First-principles data

DFT (PBE) run on tetragonal lead germanide (PbGe3) (space group P-4m2) finished: density of states within about 0.4 eV of the Fermi level = 0.161 states/eV per atom
DFT (PBE) run on Ga2Al2N3As (space group P3m1), neutral Ga vacancy (next to 1 N), 32-atom cell finished: density of states within about 0.4 eV of the Fermi level = 0.100 states/eV per atom
DFT (PBEsol) run on trigonal TaGeSi (space group P3212) finished: density of states within about 0.4 eV of the Fermi level = 0.321 states/eV per atom
DFT (LDA) run on orthorhombic lithium iron nickel nitride (Li6FeNiN4) (space group I222), neutral V_Li center (next to 4 N), 24-atom cell finished: density of states within about 0.4 eV of the Fermi level = 0.301 states/eV per atom, spin polarisation near the Fermi level = 17.16 %, net spin moment of the cell = 2.873 μB, largest spin moment on one atom = 1.118 μB
DFT (LDA) run on hexagonal MnTe(11-20) surface, 6.3 Å film (remark: not the ground state) finished: density of states within about 0.4 eV of the Fermi level = 0.830 states/eV per atom, spin polarisation near the Fermi level = -18.50 %, largest spin moment on one atom = 3.792 μB
DFT (PBEsol) run on tetragonal barium zinc phosphide (BaZn2P2) (space group I4/mmm) finished: density of states within about 0.4 eV of the Fermi level = 0.092 states/eV per atom
PBE+D3(BJ) run on orthorhombic titanium molybdenum selenide (TiMoSe4) (space group Pmma) finished: density of states within about 0.4 eV of the Fermi level = 0.603 states/eV per atom
DFT (r2SCAN) run on monoclinic hafnium zirconium nitride (HfZr2N3) (space group P21/m), neutral Zr_Hf center, 24-atom cell finished: density of states within about 0.4 eV of the Fermi level = 0.305 states/eV per atom
DFT (r2SCAN) run on trigonal tantalum tungsten nitride (TaW2N3) (space group P31c), neutral V_W center (site 1 of 2), 36-atom cell finished: density of states within about 0.4 eV of the Fermi level = 0.324 states/eV per atom
AM05 run on hexagonal Nb3CN2 (space group P6322) finished: density of states within about 0.4 eV of the Fermi level = 0.351 states/eV per atom, energy of mixing from NbN and NbC in the P63/mmc structure = -19.42 meV/atom
DFT (LDA) run on tetragonal intermetallic Au3Ag2Cu7 (space group P-4m2) (remark: doubtful) finished: density of states within about 0.4 eV of the Fermi level = 0.247 states/eV per atom
DFT (r2SCAN) run on Ta2NbC3 (space group P-3m1), neutral C interstitial, 24-atom cell finished: density of states within about 0.4 eV of the Fermi level = 0.305 states/eV per atom
revTPSS run on rhombohedral InAlNSb (space group R3m) (remark: doubtful) finished: density of states within about 0.4 eV of the Fermi level = 0.231 states/eV per atom
DFT (PBEsol) run on orthorhombic intermetallic CaCu2Pt3 (space group Cmmm) finished: density of states within about 0.4 eV of the Fermi level = 0.612 states/eV per atom, energy of mixing from CaCu5 and CaPt5 in the P6/mmm structure = -82.31 meV/atom
DFT (PBE) run on Ta2Si (space group I4/mcm), neutral Ta-on-Si antisite, 24-atom cell finished: density of states within about 0.4 eV of the Fermi level = 0.734 states/eV per atom
WC run on rhombohedral MoSi7C8 (space group R3m), Ga_Si center (site 5 of 7), 14.3% Ga (remark: doubtful: the average over energy may be far from the value at the Fermi level itself, and can even change the other way) finished: density of states within about 0.4 eV of the Fermi level = 0.113 states/eV per atom